Computed values

## SnSi7C8 (space group R3m), under biaxial strain of -1% in the (0001) plane
PBE results
calculated smallest valence-to-conduction band gap at the same k-point: 1.964 eV